AlCu₄Ni₂ (R3m, no. 160), -2.4% biaxial strain in the (0001) plane / HSE03 (remark: doubtful) / electron spin polarization in an energy window around EF -18.05 %
Fe₆In₂Pb₃Sn (Imm2, no. 44), at 6 GPa / GGA-PBEsol (remark: not the ground state) / electron spin polarization in an energy window around EF -40.48 % / maximum local spin moment 1.842 Bohr magnetons
CrF₆Na (Fm3̄m, no. 225) / BLYP / electron spin polarization in an energy window around EF 100 % / maximum local spin moment 0.933 Bohr magnetons
Co₄Sc₅Si (P4/mmm, no. 123) / r2SCAN meta-GGA (remark: doubtful) / electron spin polarization in an energy window around EF 21.17 %
Cu₅Ni₂Ru (C2/m, no. 12) / SCAN / electron spin polarization in an energy window around EF -23.79 % / maximum local spin moment 1.514 Bohr magnetons
Nb₃S₄Se₄Ti (P3m1, no. 156), at 3 GPa / r²SCAN+D3(BJ) / electron spin polarization in an energy window around EF -32.52 %
Co3Sn2Sb (P4/mmm) / rSCAN / electron spin polarization in an energy window around EF 22.53 % / maximum local spin moment 1.294 Bohr magnetons
Sr3Cr2O8 (R-3m) / GGA-PBEsol / electron spin polarization in an energy window around EF 97.85 % / maximum local spin moment 0.882 Bohr magnetons
NiPt₂Zn (I4/mmm, no. 139), spins ferromagnetic / GGA-PBEsol / electron spin polarization in an energy window around EF -38.62 % / Hill shear modulus 80.18 GPa / Young's modulus E in the Hill approximation 215.0 GPa / c11 310.3 GPa / c12 190.7 GPa / c13 191.8 GPa
CaCuF₆ (R3̄, no. 148) / GAM / electron spin polarization in an energy window around EF 99.67 % / maximum local spin moment 0.455 Bohr magnetons
Ag₂Cu₂O₃ (I4₁/amd, no. 141) / GGA-PBEsol / electron spin polarization in an energy window around EF 6.85 %
Eu₃SnTe₅Zn (R3m, no. 160), at 1 GPa / GGA-PBEsol / electron spin polarization in an energy window around EF 92.77 % / maximum local spin moment 6.841 Bohr magnetons
MnMoP2 (P63/mmc) / LDA (VWN) (remark: doubtful) / electron spin polarization in an energy window around EF -12.52 %
GdSn₃ (Pm3̄m, no. 221) / HSE12s (remark: not the ground state; doubtful) / electron spin polarization in an energy window around EF -5.03 %
IrCo3Ag (R3m) / r2SCAN meta-GGA / electron spin polarization in an energy window around EF -65.55 % / maximum local spin moment 2.062 Bohr magnetons
Ba₂CoSe₆Zn (Fm3̄m, no. 225) / GGA-PBEsol / electron spin polarization in an energy window around EF -32.46 % / maximum local spin moment 0.785 Bohr magnetons
Co₃Zr (Pm3̄m, no. 221) / GGA-PBEsol (remark: doubtful) / electron spin polarization in an energy window around EF -64.86 %
Cl₆Cs₂KV (Fm3̄m, no. 225) / r2SCAN meta-GGA / electron spin polarization in an energy window around EF 100 % / maximum local spin moment 1.911 Bohr magnetons
Co₂Cu₂In₃Sn (Pmm2, no. 25), on the lattice of Cu2Au2In3Sn / r2SCAN meta-GGA / electron spin polarization in an energy window around EF -38.09 % / maximum local spin moment 1.782 Bohr magnetons
AlCo₄Ti₅ (P4/mmm, no. 123) / DFT-LDA / electron spin polarization in an energy window around EF -5.19 %
Mg2NiGaO6 (R3), on the lattice of Mg2PtGaO6 / SCAN / electron spin polarization in an energy window around EF -99.38 % / maximum local spin moment 0.234 Bohr magnetons
CeFS (P4/nmm, no. 129), -0.75% biaxial strain in the (001) plane / GGA-PBEsol / electron spin polarization in an energy window around EF 95.26 % / maximum local spin moment 0.860 Bohr magnetons / E(ε) − E(0) 1.002 meV per atom / ⟨σ∥⟩ (tension positive) -1.283 GPa
Ce2Ir3PdSi4 (P-4m2), at 5 GPa / GGA-PBEsol / electron spin polarization in an energy window around EF 4.46 % / maximum local spin moment 0.189 Bohr magnetons
CoF₆Ga (R3̄, no. 148), +1.5% uniaxial strain along [0001], other dimensions held / v2-sregTM / electron spin polarization in an energy window around EF -99.99 % / maximum local spin moment 3.194 Bohr magnetons